Calculated properties

| compound | space group | system | theory | remark | result |
|---|---|---|---|---|---|
| breaking of the Si–O bond by an aqueous H2F3⁻ ion in a Si(NH2)2(OH)-OSiH3 cluster representing silicon oxynitride | - | 3 added explicit waters, c(etchant) = 1 mol/L, along the associative path | r2SCAN-D4/SMD//B3LYP-D4 | this method missed its lab check; the change with temperature is unreliable; probably overstates the barrier, as another protonated group would leave first | log₁₀(k_TST/s⁻¹) per bond (80 °C, [etchant] = 1 M) -0.3 |
| non-crystalline Ga-Zn oxide of metal composition Ga:Zn = 5:1 | - | Ga atom (bonded to 5 O; 3.84 Å from the defect) at an O vacancy holding one H (charge +1; as H on metal; the missing O was bonded to 3 Ga; nearest metals Ga at 1.9 Å, Ga at 2.0 Å, Ga at 2.1 Å, Ga at 3.0 Å and Ga at 3.5 Å) | LAK on r2SCAN geometries | such values missed their lab check; a learned potential made the glass | ⁷¹Ga C_Q -20.3 MHz |
| gaseous Ti(NMe2)3(SMe) | - | name: tris(dimethylamido)(methanethiolato)titanium | binary-encounter-Bethe (BEB) theory on G0W0 levels//ωB97X-D3(BJ) | not checked against measurements | Maxwellian electron-impact ionization rate coefficient at T_e = 2 eV 1.8e-15 m³/s; Maxwellian electron-impact ionization rate coefficient at T_e = 3 eV 1.1e-14 m³/s; Maxwellian electron-impact ionization rate coefficient at T_e = 5 eV 6.2e-14 m³/s; Maxwellian electron-impact ionization rate coefficient at T_e = 10 eV 2.9e-13 m³/s |
| single Pd adatom on the Si-terminated surface of the MnP-type PdSi(100) slab | - | surface reconstruction not considered | RPBE + transition-state theory with r2SCAN vibrations | the same calculation in r2SCAN missed its lab check on pure metals' adatoms; its lowest form is Pd on Si's site plus Si adatom; a lower form of the defect may exist; may not be converged with the cell's size; another, rearranged cut of this plane is lower; this ideal face wouldn't be stable in equilibrium | lg D_defect (D in cm²/s, 300 °C, along [010]) -7.2; log10 of the surface mass-transport diffusivity δD (cm³/s) at 100 °C along [010], stoichiometric crystal -22.6; log10 of the surface mass-transport diffusivity δD (cm³/s) at 300 °C along [010], stoichiometric crystal -19.0; log10 of the surface mass-transport diffusivity δD (cm³/s) at 400 °C along [010], stoichiometric crystal -18.0 |
| N2H4* on PhEt-covered Ru(10-15) (1.8 PhEt nm⁻²) | - | 1.69 nm² cell, PhEt: ethylbenzene | rev-vdW-DF2 | - | Bader net charge Q_ads 0.11 e; ΔΦ_ads -0.47 eV; highest unscaled harmonic adsorbate frequency ω_max 3343 1/cm |
| Pd2Si | P-62m | interstitial Si | r2SCAN + transition-state theory with r2SCAN vibrations | this method missed its lab check on diffusion in compounds; the vibrations may not be converged with the k-points; a lower path may exist; the crystal distorts easily, so it may depend on the cell; may be far off, as the crystal is nearly unstable | log10 of the defect diffusivity in the basal plane in cm²/s at 300 °C -25.9 |
| gas-phase abstraction Pt(CH3)3Cp + O → Pt(CH2)(CH3)2Cp + OH | - | - | ωB97X-D3(BJ) | - | triplet-path activation entropy from the free reactants (298 K, 1 bar) -122.9 J/(mol K); zero-point correction to the triplet barrier height measured from the separated reactants -13.2 kJ/mol |
| freestanding ZrO2 membrane with (100) faces and 8 cation layers, derived from the tetragonal P42/nmc polymorph | - | bare surfaces, 2 × 1 lateral supercell, indices for lattice parameters 3.6, 3.6 and 5.2 Å | r2SCAN+rVV10 | not checked against measurements; it may have no barrier to the lower form; only metastable | average bond length in cation layer 7 from the surface with the higher vacuum level 2.141 Å; average bond length in cation layer 8 from the surface with the higher vacuum level 2.131 Å |